According to r2SCAN, CuSCN (space group P6_3mc, hexagonal) has a band gap pressure coefficient of -79.5 meV/GPa, a computed bandgap volume deformation potential αV of 3.58 eV, a computed volume deformation potential of the minimum direct band gap of -2.45 eV and an inverse volume compressibility of 45.0 GPa.

According to r2SCAN, Ti2MnIr2ZnAl2 (space group P-4m2, tetragonal) has a Ti 3d electron count per atom (filled states) of 2.9, a band center ε_3d − EF of occupied Ti states of -2.54 eV, a Mn 3d electron count per atom (filled states) of 6.1, a band center ε_3d − EF of occupied Mn states of -1.28 eV, an Ir 5d electron count per atom (filled states) of 8.1 and a band center ε_5d − EF of occupied Ir states of -3.60 eV.